First-principles data

Within DFT-r2SCAN, Ti at the Cu(111)/α-quartz SiO2(0001) coincidence interface with O-terminated SiO2 (most stable site, one solute atom per 0.66 nm², matched at 4:1 surface cells, rotated by 0°, SiO2 strained by 2.8% and 2.8%) (remark: an idealized interface, with no sites tried inside the SiO2) is found to have a shortest Ti-O distance from the solute of 1.79 Å, a shortest Ti-Cu distance from the solute of 2.46 Å, a Bader charge of the Ti solute of 1.99 e, a Hirshfeld magnetic moment of the Ti solute of 0.00 μB and a Voronoi volume of the Ti solute of 11.4 Å³.

Ti at the coincidence-site interface formed by Ru(0001) and low (α) quartz SiO2(0001) with O termination (most stable site, one solute atom per 0.82 nm², matched at 13:4 surface cells, rotated by 13.9°, SiO2 strained by -0.9% and -0.9%) was studied in DFT-r2SCAN (remark: an idealized interface, with no sites tried inside the SiO2; a lower, rearranged form isn't counted), where its shortest Ti-O distance from the solute equals 1.95 Å, its Bader charge of the Ti solute equals 1.90 e and its Voronoi volume of the Ti solute equals 13.1 Å³.